DFT results

## RbLaHf2S6 (space group P4/mmm)
PBE results
mean atomic volume: 24.3 Å³/atom

## CoPtGe2Si2 (space group R-3m)
PBEsol results
calculated E_gap: 0.00 eV

## VNbO4 (space group Cmmm), -2% uniaxial strain along [100]
PBEsol results
distance from niobium to the furthest atom in its first coordination sphere: 2.008 Å
average Poisson strain: 0.455 %

## rammelsbergite (nickel diarsenide), (001) in-plane biaxial strain of +0.8%
PBE results
DOS near E_F (about ±0.2 eV): 0.425 states/eV per atom
energy difference ΔE with respect to the unstrained lattice: 1.237 meV/atom
average of the two in-plane principal stresses (tension taken as positive): 1.530 GPa

## HCoS2 (space group Cmcm)
PET-OMat-S (machine-learned potential) results
B_0: 95 GPa

## Ba2CuS3 (space group P-6), at 1.5 GPa
CHGNet 0.3.0 (machine-learned potential) results
mean atomic volume: 33.7 Å³/atom

## Mn3SSe2 (space group C2/m), +4.5% biaxial strain in the (010) plane, other dimensions held
LAK results
total magnetic moment per atom: 0.00 μ_B/atom

## ordered AgHgCl1.5Br0.5 (space group Pmm2)
PBE results
DOS near E_F (about ±0.2 eV): 0.132 states/eV per atom